Task: estimate the LAK on r2SCAN geometries result for an O atom (bonded to 4 In; 2.86 Å from the defect) at an O vacancy holding two H (charge +2; as one H on metal and a hydroxyl; the missing O was bonded to 2 In and 1 Zn; nearest metals Zn at 1.9 Å, In at 2.3 Å, In at 2.5 Å, Zn at 2.7 Å and In at 3.4 Å) in amorphous In-Zn-O with In:Zn = 5:1 (remark: such values missed their lab check; a learned potential made the glass).
Answer: ¹⁷O quadrupole coupling constant (C_Q) 3.61 MHz